First-principles data

orthorhombic AgCu3 (space group Pmmm, no. 47) / GGA-PBEsol / average volume per atom: 13 Å³/atom
tetragonal SrYRu2Ge2 (space group P4mm, no. 99) / AM05 / E_f: -0.5 eV per atom
trigonal SnGeSi4 (space group P3m1, no. 156) / PBEsol on HSE06 bands + spin-orbit coupling / electron mobility averaged over all directions at 300 K: 840.6 cm² V⁻¹ s⁻¹ / 300 K electron mobility parallel to the basal plane: 888.8 cm² V⁻¹ s⁻¹ / electron mobility along the c axis at 300 K: 744.1 cm² V⁻¹ s⁻¹ / hole mobility μ_h at 300 K (averaged over directions): 2201 cm² V⁻¹ s⁻¹ / hole mobility perpendicular to the c axis at 300 K: 3042 cm² V⁻¹ s⁻¹ / μ_h along c at 300 K: 520.5 cm² V⁻¹ s⁻¹
hexagonal TeAsBr (space group P63mc, no. 186) / DFT-LDA (remark: doubtful) / low-frequency dielectric constant: 34
hexagonal In3AsO4 (space group P63, no. 173) / SevenNet-0 (machine-learned potential) / average volume per atom: 22 Å³/atom
MgSc2O (space group R3m) / HSE03 / electronic DOS in a window of about ±0.2 eV centered on the Fermi energy: 0.596 states/eV per atom / mean carrier speed at the Fermi energy: 3.327 10⁵ m/s
monoclinic In4AsN2P (space group Cm, no. 8) / HSE / calculated energy gap: 0.0 eV
monoclinic Rb4HClBr2 (space group P2/m, no. 10) / PBEsol+D3(BJ) (remark: doubtful: it includes the strain energy of another functional's geometry) / E_f: -1.6 eV per atom
cubic CrNi5 (space group F-43m, no. 216) / SevenNet-0 (machine-learned potential) (remark: not the ground state) / average volume per atom: 12 Å³/atom
Pb2CuS3 (space group Immm) / DFT-LDA / electronic DOS in a window of about ±0.2 eV centered on the Fermi energy: 0.187 states/eV per atom
rhombohedral NaLaHfSnO6 (space group R3, no. 146) / r²SCAN / G_H: 54.60 GPa / VRH-averaged elastic modulus E: 147.0 GPa / C11: 287.7 GPa / C12: 125.8 GPa / C13: 98.93 GPa / C33: 227.5 GPa
Ag2Cu2TiS4 (space group I-42m) / GGA-PBEsol / hole effective mass m_h* harmonically averaged over directions: 1.037 m₀ / G_H: 26.89 GPa / VRH-averaged elastic modulus E: 71.89 GPa / C11: 114.2 GPa / C12: 46.59 GPa
MgSbSe2I (space group C2/m) / r²SCAN+rVV10 / calculated smallest valence-to-conduction band gap at the same k-point: 1.531 eV
tetragonal HfV2Al4 (space group I4/mmm, no. 139) / PBEsol+DMFT / largest paramagnetic-state d-shell local moment at long times: 0.299 μB / max. d-shell μ_inst: 1.932 μB / quasiparticle mass renormalisation: 1.248
In7As2Sb5 (space group R3m), -0.75% uniaxial strain along [11-20] / optPBE-vdW / calculated energy gap: 0.0 eV
monoclinic ScInSb2Se6 (space group Pm, no. 6) / rVV10 / G_H: 15.81 GPa / VRH-averaged elastic modulus E: 41.32 GPa / highest Γ-point phonon frequency of the simulation cell: 235.3 1/cm / enthalpy of mixing ΔH_mix from the P21/m end members ScSbSe3 and InSbSe3: 5.012 meV atom⁻¹ / Poisson's ratio from the Hill-averaged bulk and shear moduli: 0.307